Compound	System	Functional	Remark	Zn 2p3/2 chemical shift referenced to the substrate's own Zn 2p3/2 line [eV]
(0001)-oriented wurtzite-phase ZnO, surface-hydroxylated to 5.6 bridging OH groups/nm²	surface Zn atom (bonded to 3 O, and to O of the adsorbate; 1.2 Å below the adsorbate-free surface's top heavy atom) beside the adsorbed product of the step O-ZnEt* + H2O → O-Zn(OH)* + C2H6 (earlier: ZnEt2 binds at O-H and loses Et as C2H6), adsorbed at an areal density of 0.92/nm²	HSE06 ΔSCF on r2SCAN+rVV10 geometries	its lab check passed, but had no case like this; the slab has an unscreened polarization field; the slab's own field lowers the top's lines by roughly 0.2 eV against the substrate's; the product may have lower forms	0.19
bare amorphous InGaZnO4	surface Zn atom (bonded to 3 O, and to Cl of the adsorbate; 1.6 Å below the adsorbate-free surface's top heavy atom; one of 2 alike) beside reacted MoO2Cl2 (split into ClMoO2 (on Ga and O) and Cl (on Zn)), coverage 0.86 per nm²	PBEsol ΔSCF on r2SCAN+rVV10 geometries	its lab check passed, but had no case like this; one small patch, and a learned potential made the glass; other products may be lower	0.25